{"formula": "full-Heusler Ru₂VGe", "xc": "optB86b-vdW", "V spin moment [μB]": 0.96}
{"formula": "BaLa₂In₂S₇", "sg": "Pbam, #55", "xc": "BLYP", "atomic volume [A^3/atom]": 27}